formula	case	theory	total spin magnetic moment of the cell [Bohr magnetons]	maximum site-projected spin moment [Bohr magnetons]
M-YTaO4	point defect Cd_Ta, 1/4 substitution	LDA	2.997	0.406